Simulation summary

a (101̄0)-oriented HfMoAs surface (No. 189) (18.3 Å film) was studied in r²SCAN, where its work function equals 4.0 eV.

Within r2SCAN+D3(BJ)-ATM+SOC, a (101̄0)-oriented La₆GaSb₂ surface (No. 189) (7.4 Å film) is found to have a work function of 2.6 eV.

Within LDA, a (100)-oriented LaTiAlGe₂ surface (No. 119) (10.2 Å film) is found to have a work function of 4.2 eV.

Within HISS, the (10-10) surface of Cu5In (P-62m) (4.0 Å film) is found to have a work function of 4.2 eV.

Within HISS, a (110)-oriented Heusler ScCu₂Ga surface (8.6 Å film) is found to have a work function of 3.9 eV.

Within r2SCAN+D3(BJ)-ATM, a (010)-oriented LaAsS surface (No. 62) (9.8 Å film) is found to have a work function of 4.2 eV.

a (100)-oriented double perovskite Sr₂FeMoO₆ surface (No. 87) (11.0 Å film) was studied in LDA, where its work function equals 4.3 eV.

a (101)-oriented Pr₂BiO₂ surface (No. 139) (7.6 Å film) was studied in GGA-PBEsol, where its work function equals 2.4 eV.

Within LDA, a film, in (100) orientation, of CaMg₂Cu₄ (about 13 Å thick (on the ordered crystal's own axes)) is found to have a work function of 4.2 eV.

Within LDA, a (100)-oriented In₄GeS₃ surface (No. 59) (8.3 Å film) is found to have a work function of 4.3 eV.

Within GGA-PBEsol, the (110) surface of Ru2CoCuAl2 (P4/mmm) (6.1 Å film) is found to have a work function of 4.9 eV.

a (110)-oriented ordered Sr₀.₅Ca₀.₅Ag surface (No. 123) (5.3 Å film) was studied in HLE17, where its work function equals 2.6 eV.

Within r²SCAN, a (100) film of Ba2In3Bi2 (about 12 Å thick (on the ordered crystal's own axes), with Pb for the outermost Bi) is found to have a work function of 2.9 eV.

Within GGA-PBEsol, the (10-11) surface of Y3Pd3Ag2 (P63/mcm) (6.6 Å film) is found to have a work function of 3.4 eV.

Within HSE, the (001) surface of Ba2TaS2Se2 (I4/mmm) (16.1 Å film) is found to have a work function of 3.2 eV.

A (100) film of Pd2Zn5 (about 13 Å thick, with Hg for the outermost Zn) was studied in GGA-PBEsol, where its work function equals 4.5 eV.

Within GGA-PBEsol, a (110)-oriented Ta₅Pt surface (No. 12) (12.7 Å film) is found to have a work function of 3.8 eV.

a (110)-oriented NbReS₂Te₂ surface (No. 44) (10.2 Å film) was studied in GGA-PBEsol, where its work function equals 4.7 eV.

a (0001)-oriented Zr₆Ti₁₂O surface (No. 166) (9.6 Å film) was studied in r²SCAN, where its work function equals 4.4 eV.

a (100)-oriented MoPt₃ surface (No. 139) (7.7 Å film) was studied in HSE, where its work function equals 5.4 eV.

Within r²SCAN, a film, in (001) orientation, of MoIrAl (about 11 Å thick ({10-10} on the underlying hexagonal axes), with Ge for the outermost Al) is found to have a work function of 5.1 eV.

a (111)-oriented Rb₂TaCl₆ surface (No. 225) (23.0 Å film) was studied in r²SCAN, where its work function equals 3.3 eV.

A film, in (0001) orientation, of Ca₄Pt₂Pd (about 8 Å thick (on the ordered crystal's own axes), with Sr for the outermost Ca) was studied in mBEEF (remark: doubtful), where its work function equals 2.3 eV.

The (100) surface of BaAg3In (I4mm) (7.5 Å film) was studied in GGA-PBEsol, where its work function equals 3.6 eV.

a (100)-oriented MgAuZn₂ surface (No. 119) (10.1 Å film) was studied in r²SCAN (remark: doubtful), where its work function equals 4.2 eV.

Within HSE, a (010)-oriented WIrRh surface (No. 11) (6.5 Å film) is found to have a work function of 5.0 eV.

Within r2SCAN+D4, a (110)-oriented Ba₈ZnGa₂ surface (No. 12) (11.0 Å film) is found to have a work function of 2.2 eV.

a (100)-oriented Y₃CBi surface (No. 127) (10.3 Å film) was studied in HSE, where its work function equals 2.8 eV.

Within GGA-PBEsol, a (100)-oriented TaAs₂ surface (No. 139) (10.2 Å film) is found to have a work function of 4.4 eV.

A sheet of TiMnS4 (P2/m) (1 layer) was studied in LDA, where its work function equals 6.1 eV.

Within BEEF-vdW, a (110)-oriented Pd₈In surface (No. 139) (17.6 Å film) is found to have a work function of 5.2 eV.

Within HSE12, a (010)-oriented Fe₂Pt₂PdNi surface (No. 8) (5.7 Å film) is found to have a work function of 4.6 eV.